compound, case, theory, remark, quadrupole coupling eQVzz/h of ¹²¹Sb [MHz], field-gradient asymmetry η
AlN, "Sb_N, charge -1, spin 1/2, about Cs symmetry, nucleus: Sb with 4 Al at 2.36 to 2.41 Å, part of the defect, 2.41 Å from the atom with the most spin", hybrid DFT (HSE06), "the sign means little, as η is near 1", -60.1, 0.90